{"formula": "NaMgBr2Cl", "sg": "Pnma", "xc": "DFT-r2SCAN", "mean atomic volume [Å^3/atom]": 24.5}
{"formula": "ZnInSbTe", "sg": "Pca21", "case": "temperature: 600, bands: hse06, carriers: holes, doping: 19", "xc": "AMSET without the carriers' screening of phonons (r2SCAN's bands fitted to HSE06's, with spin-orbit coupling)", "S (AMSET, p = 10¹⁹ cm⁻³, T = 600 K) [uV/K]": 322, "peak thermoelectric power factor (PF) for holes calculated with AMSET at 600 K [μW/(cm K²)]": 14.8, "p-type PF_max (AMSET, best axis, 600 K) [μW/(cm K²)]": 17.8, "p-type power factor anisotropy at 600 K (AMSET, best-axis peak over worst-axis value at the same doping)": 1.5, "p-type zT_max at 600 K for an assumed κ_lat": 0.54}
{"formula": "(102)-oriented BaCu2GeO4 surface", "sg": "I41/acd", "xc": "r2SCAN+U", "ionization energy [eV]": 5.28}
{"formula": "Pt7Ga", "sg": "Fm-3m", "xc": "DFT-r2SCAN", "formation energy [eV atom⁻¹]": -0.23}
{"formula": "ZnGeN2 (zinc germanium nitride)", "sg": "I-42d", "case": "(110) face", "xc": "DFT-r2SCAN", "surface energy σ [J m-2]": 1.94}
{"formula": "Lu3BiMo2O12", "sg": "P2", "case": "(11-1) surface", "xc": "r2SCAN+U", "surface energy σ [J m-2]": 0.87}
{"formula": "Rb2TiAl2P4", "sg": "P42/mcm", "xc": "r2SCAN+rVV10", "theoretical minimum vertical gap between the valence and conduction bands [eV]": 1.27}
{"formula": "Mn4FeS5", "sg": "C2/m", "xc": "DFT-r2SCAN", "mean atomic volume [Å^3/atom]": 18.0}